Calculated properties

compound & space group & system & theory & remark & result \\
\hline
pyrochlore bismuth pyrostannate & - & neutral O vacancy (VO), O-rich & DFT (r2SCAN) & - & formation energy E$_f$ 3.29 eV \\
lanthanum indium germanide (La$_5$In$_2$Ge) & #55 & - & DFT (r2SCAN) & - & net magnetization 0.00 μB per atom \\
Bi2Pt2O7 & Fd-3m & (331) surface & DFT (r2SCAN) & may be polar & surface energy per unit area 1.09 J/m2 \\
scandium titanium nitride (Sc$_4$TiN$_5$) & #139 & (112) face & DFT (r2SCAN) & - & surface energy per unit area 1.65 J/m2 \\
O$_{11}$Si$_4$V$_2$ & #2 & - & r²SCAN+U & the magnetic order is undecided & site magnetic moment (max.) 1.46 μB; magnetisation μ$_{0M}$ 0.00 T; energy change from FM to the most stable non-FM ordering 0.0 meV per magnetic atom \\
manganese nickel germanide (Mn$_2$Ni$_5$Ge) & #123 & - & DFT (r2SCAN) & - & density 8.63 g/cm3; formation energy ΔE$_{cp}$ relative to the most competing phases 39 meV per atom; cohesive energy per atom 4.43 eV atom⁻¹; total density of states (TDOS) at E$_F$ 0.50 per eV per atom \\
intermetallic Re$_3$Fe & #139 & - & DFT (r2SCAN) & - & site magnetic moment (max.) 2.41 μB; magnetisation μ$_{0M}$ 0.00 T; absolute spin polarisation at the Fermi level 0.00 %; energy change from FM to the most stable non-FM ordering -29 meV per magnetic atom \\
barium silver gold fluoride (BaAg$_7$Au$_8$F$_{32}$) & #97 & - & PBE0 & - & mean atomic volume 16.1 Å3/atom \\